DFT results

With HSE06 on r2SCAN geometries, we obtain for a Ga atom (bonded to 4 O at 1.83 to 1.88 Å) in gallium zinc oxide (amorphous, 2 Ga per 1 Zn) (defect-free, melt-quenched sample 5) (remark: such values missed their lab check; a learned potential made the glass) a C_Q(⁷¹Ga) of 10.0 MHz.

Calculations on a Ga atom (bonded to 4 O; 3.96 Å from the defect) at interstitial H (charge -1; as a hydroxyl; nearest metals Ga at 2.5 Å, Ga at 2.6 Å, In at 2.8 Å, Ga at 2.8 Å and Ga at 3.6 Å) in amorphous In-Ga-Zn-O (In:Ga:Zn = 1:4:1) with LAK on r2SCAN geometries (remark: such values missed their lab check; a learned potential made the glass; metals trap two of the electrons, and in HSE06 such forms are almost never as stable as charge +1) yield a C_Q(⁷¹Ga) of -16.3 MHz.

Calculations on a Ga atom (bonded to 5 O; 2.64 Å from the defect) at an O vacancy (charge +2; the missing O was bonded to 2 In and 1 Ga; nearest metals In at 1.9 Å, In at 2.3 Å, Ga at 2.6 Å, Ga at 3.1 Å and In at 3.2 Å) in indium gallium oxide (amorphous, 1 In per 1 Ga) with r²SCAN (remark: such values missed their lab check; a learned potential made the glass) yield a C_Q(⁷¹Ga) of -34.4 MHz and a quadrupolar asymmetry parameter ηQ of 0.56.

Calculations on a Ga atom (bonded to 5 O at 1.90 to 2.09 Å) in gallium zinc oxide (amorphous, 1 Ga per 1 Zn) (defect-free, melt-quenched sample 7) with r²SCAN (remark: such values missed their lab check; a learned potential made the glass) yield a C_Q(⁷¹Ga) of -18.4 MHz and a quadrupolar asymmetry parameter ηQ of 0.79.

With r²SCAN, we obtain for a Ga atom (bonded to 4 O; 3.96 Å from the defect) at an O vacancy (charge +2; the missing O was bonded to 3 Ga; nearest metals Ga at 1.7 Å, Ga at 2.0 Å, Ga at 2.8 Å, Ga at 3.3 Å and Ga at 3.3 Å) in Ga2O3 in the amorphous state (remark: such values missed their lab check; a learned potential made the glass; includes a lasting rearrangement of the glass; the sign means little, as η is near 1) a C_Q(⁷¹Ga) of 16.4 MHz and a quadrupolar asymmetry parameter ηQ of 0.93.

Calculations on a Ga atom (bonded to 4 O at 1.80 to 1.88 Å) (the higher in coupling of 2 such) in indium gallium oxide (amorphous, 1 In per 5 Ga) (defect-free, melt-quenched sample 3) with r²SCAN (remark: such values missed their lab check; a learned potential made the glass) yield a C_Q(⁷¹Ga) of 17.6 MHz and a quadrupolar asymmetry parameter ηQ of 0.58.

With LAK on r2SCAN geometries, we obtain for a Ga atom (bonded to 4 O; 3.63 Å from the defect) at an O vacancy (charge 0; the missing O was bonded to 2 In and 2 Ga; nearest metals In at 1.7 Å, Ga at 1.7 Å, In at 2.1 Å, Ga at 2.9 Å and Ga at 3.6 Å) in amorphous In-Ga oxide (In:Ga = 2:1) (remark: such values missed their lab check; a learned potential made the glass; includes a lasting rearrangement of the glass) a C_Q(⁷¹Ga) of 15.9 MHz.

Calculations on a Ga atom (bonded to 5 O; to 4 O without the defect; 2.47 Å from the defect) at interstitial H (charge -1; as a hydroxyl; nearest metals Zn at 2.5 Å, Ga at 2.5 Å, Ga at 2.5 Å, Ga at 2.6 Å and Ga at 2.8 Å) in gallium zinc oxide (amorphous, 5 Ga per 1 Zn) with LAK on r2SCAN geometries (remark: such values missed their lab check; a learned potential made the glass; metals trap two of the electrons; includes a lasting rearrangement of the glass) yield a C_Q(⁷¹Ga) of 15.1 MHz.

With LAK on r2SCAN geometries, we obtain for a Ga atom (bonded to 4 O; to 5 O without the defect; 3.36 Å from the defect) at an O vacancy (charge 0; the missing O was bonded to 3 In and 1 Zn; nearest metals In at 2.2 Å, In at 2.3 Å, Zn at 2.4 Å, Zn at 3.2 Å and Zn at 3.2 Å) in amorphous In-Ga-Zn-O (In:Ga:Zn = 2:1:3) (remark: such values missed their lab check; a learned potential made the glass; it may ionize in a larger cell; includes a lasting rearrangement of the glass) a C_Q(⁷¹Ga) of 18.9 MHz.

Calculations on a Ga atom (bonded to 5 O; 3.41 Å from the defect) at an O vacancy holding one H (charge +1; as H on metal; the missing O was bonded to 1 Ga and 3 Zn; nearest metals Zn at 1.9 Å, Zn at 1.9 Å, Ga at 2.4 Å, Zn at 3.0 Å and Ga at 3.4 Å) in amorphous In-Ga-Zn oxide (In:Ga:Zn = 1:3:2) with LAK on r2SCAN geometries (remark: such values missed their lab check; a learned potential made the glass) yield a C_Q(⁷¹Ga) of -8.7 MHz.

Calculations on a Ga atom (bonded to 4 O at 1.84 to 1.86 Å) in amorphous In-Ga-Zn-O (In:Ga:Zn = 3:2:1) (defect-free, melt-quenched sample 4) with r²SCAN (remark: such values missed their lab check; a learned potential made the glass) yield a C_Q(⁷¹Ga) of -10.7 MHz and a quadrupolar asymmetry parameter ηQ of 0.54.

Calculations on a Ga atom (bonded to 4 O; 3.50 Å from the defect) at an O vacancy (charge +2; the missing O was bonded to 1 In and 3 Zn; nearest metals Zn at 2.0 Å, Zn at 2.0 Å, In at 2.4 Å, Zn at 2.5 Å and Zn at 2.9 Å) in amorphous In-Ga-Zn-O (In:Ga:Zn = 1:3:6) with r²SCAN (remark: such values missed their lab check; a learned potential made the glass) yield a C_Q(⁷¹Ga) of -8.4 MHz and a quadrupolar asymmetry parameter ηQ of 0.56.

With HSE06 on r2SCAN geometries, we obtain for a Ga atom (neighbours O at 1.87, 1.88 and 1.93 Å; H at 1.53 Å; nearest metal Ga at 3.02 Å; 1.53 Å from the defect) at an O vacancy with one H 3.0 Å away (charge -1; as H on metal; the missing O was bonded to 2 Ga and 1 Zn; the metals nearest to the vacant site are Zn at 1.8 Å, In at 2.0 Å, In at 2.5 Å, Ga at 3.3 Å and Ga at 3.5 Å) in amorphous In-Ga-Zn oxide (In:Ga:Zn = 2:3:1) (remark: such values missed their lab check; a learned potential made the glass; metals trap two of the electrons, and in HSE06 such forms are almost never as stable as charge +1; includes a lasting rearrangement of the glass) a C_Q(⁷¹Ga) of -29.3 MHz and a quadrupolar asymmetry parameter ηQ of 0.64.

Calculations on a Ga atom (with a share of the trapped electrons; neighbours O at 1.85, 1.87 and 1.87 Å; nearest metal Zn at 2.48 Å; 1.28 Å from the defect) at an O vacancy (charge 0; the missing O was bonded to 2 Ga and 2 Zn; nearest metals Ga at 1.3 Å, Zn at 1.8 Å, Zn at 2.0 Å, Ga at 2.4 Å and Ga at 3.2 Å) in amorphous In-Ga-Zn-O (In:Ga:Zn = 1:2:1) with LAK on r2SCAN geometries (remark: such values missed their lab check; a learned potential made the glass; includes a lasting rearrangement of the glass) yield a C_Q(⁷¹Ga) of 13.9 MHz and a quadrupolar asymmetry parameter ηQ of 0.45.

With LAK on r2SCAN geometries, we obtain for a Ga atom (bonded to 4 O; 3.35 Å from the defect) at an O vacancy (charge +2; the missing O was bonded to 2 In and 2 Zn; nearest metals Zn at 1.8 Å, In at 2.3 Å, In at 2.3 Å, Zn at 2.8 Å and Ga at 3.3 Å) in amorphous In-Ga-Zn-O (In:Ga:Zn = 1:1:2) (remark: such values missed their lab check; a learned potential made the glass; the sign means little, as η is near 1) a C_Q(⁷¹Ga) of 19.1 MHz.

With r²SCAN, we obtain for a Ga atom (bonded to 4 O; 3.93 Å from the defect) at interstitial H (charge -1; as H on metal; nearest metals Ga at 1.7 Å, Zn at 1.7 Å, Ga at 2.6 Å, Zn at 2.9 Å and Zn at 3.3 Å) in gallium zinc oxide (amorphous, 1 Ga per 2 Zn) (remark: such values missed their lab check; a learned potential made the glass; usually not the lowest form at this charge) a C_Q(⁷¹Ga) of 18.1 MHz and a quadrupolar asymmetry parameter ηQ of 0.71.

With HSE06 on r2SCAN geometries, we obtain for a Ga atom (bonded to 5 O; 3.96 Å from the defect) at interstitial H (charge -1; as a hydroxyl; nearest metals Ga at 2.5 Å, In at 2.7 Å, Ga at 2.8 Å, Ga at 3.0 Å and In at 3.1 Å) in amorphous In-Ga oxide (In:Ga = 1:2) (remark: such values missed their lab check; a learned potential made the glass; metals trap two of the electrons, and in HSE06 such forms are almost never as stable as charge +1) a C_Q(⁷¹Ga) of -34.1 MHz.

Calculations on a Ga atom (bonded to 4 O; 3.43 Å from the defect) at an O vacancy holding one H (charge -1; as H on metal; the missing O was bonded to 1 In, 1 Ga and 1 Zn; nearest metals Ga at 1.5 Å, In at 1.9 Å, Zn at 2.4 Å, Ga at 3.4 Å and Ga at 3.6 Å) in amorphous In-Ga-Zn oxide (In:Ga:Zn = 2:1:1) with LAK on r2SCAN geometries (remark: such values missed their lab check; a learned potential made the glass; it may ionize in a larger cell; metals trap two of the electrons, and in HSE06 such forms are almost never as stable as charge +1) yield a C_Q(⁷¹Ga) of 18.6 MHz.